DFT results

The reaction O-H* + Sn(OMe)4 → O-Sn(OMe)3* + MeOH (first ligand exchange) on hydroxylated rutile SnO2(110), with 4.7 terminal OH and 4.7 bridging OH per nm² (1.29 nm² cell) was studied in r2SCAN+rVV10 (remark: other bonds change too; sensitive to the slab's thickness), where its Bader charge of the reacting H atom at the transition state equals 0.66 e and its Bader charge of the reacting Sn atom at the transition state equals 2.52 e.